DFT results

the gas-phase dissociative ionization e⁻ + BCl(NEt2) → BCl + NEt2⁺ (rearranged) + 2 e⁻ by r²SCAN-D4//ωB97X-D3(BJ) (remark: not checked against measurements) → minimum energy thermochemically required for the reaction at 0 K 9.07 eV
the gas-phase dissociative electron attachment e⁻ + Ni(MeCp)(OH) → Ni(OH) + MeCp⁻ by ωB97M-V//ωB97X-D3(BJ) (remark: not checked against measurements) → minimum energy thermochemically required for the reaction at 0 K 1.77 eV
gas-phase reaction e + GaCl₂(PH₃) → GaCl(PH₃) + Cl⁺ + 2e by B2GP-PLYP-D3(BJ)//ωB97X-D3(BJ) (remark: not checked against measurements) → minimum energy thermochemically required for the reaction at 0 K 15.22 eV
the gas-phase dissociative electron attachment e⁻ + SiCl(OH)3 → SiCl(OH)2 + OH⁻ by PBE0-D3(BJ)//ωB97X-D3(BJ) (remark: not checked against measurements) → minimum energy thermochemically required for the reaction at 0 K 3.94 eV
electron-attachment-induced cleavage of vapor-phase ZnClBr into neutral ZnCl and the atomic bromine anion by ωB97M-V//ωB97X-D3(BJ) (remark: not checked against measurements) → minimum energy thermochemically required for the reaction at 0 K 0.57 eV
the gas-phase ion-pair formation e⁻ + SnMe3(OPh) → SnMe2(OPh)⁺ (rearranged) + CH3⁻ + e⁻ by PBE0-D3(BJ)//ωB97X-D3(BJ) (remark: not checked against measurements) → minimum energy thermochemically required for the reaction at 0 K 9.38 eV
the gas-phase ion-pair formation e⁻ + Sn(GeH3)Cl3 → SnCl3⁻ + GeH3⁺ + e⁻ by B2GP-PLYP-D3(BJ)//ωB97X-D3(BJ) (remark: not checked against measurements) → minimum energy thermochemically required for the reaction at 0 K 6.51 eV
the gas-phase ion-pair formation e⁻ + CuCl(C2H4) → CuCl⁻ + C2H4⁺ + e⁻ by PBE0-D3(BJ)//ωB97X-D3(BJ) (remark: not checked against measurements) → minimum energy thermochemically required for the reaction at 0 K 10.52 eV
O-atom loss on electron ionization of gaseous O₂CH (products: HCO⁺ + O + 2 e⁻), parent molecule: the neutral radical of the formato ligand by CCSD(T)//ωB97X-D3(BJ) (remark: not checked against measurements) → minimum energy thermochemically required for the reaction at 0 K 12.25 eV
dipolar dissociation (DD) channel e⁻ + Hf(SiH₃)Cl₃ → Cl⁻ + [Hf(SiH₃)Cl₂]⁺ + e⁻ (gas phase) by r²SCAN-D4//ωB97X-D3(BJ) (remark: not checked against measurements) → minimum energy thermochemically required for the reaction at 0 K 9.21 eV
the gas-phase dissociative ionization e⁻ + CH2Cl → CH2⁺ + Cl + 2 e⁻ by ωB97M-V//ωB97X-D3(BJ) (remark: not checked against measurements) → minimum energy thermochemically required for the reaction at 0 K 14.38 eV
gas-phase dissociative ionization e⁻ + InMe(dmae) → InMe + dmae⁺ (rearranged) + 2 e⁻, dmae: 2-dimethylaminoethoxo by PBE0-D3(BJ)//ωB97X-D3(BJ) (remark: not checked against measurements) → minimum energy thermochemically required for the reaction at 0 K 7.27 eV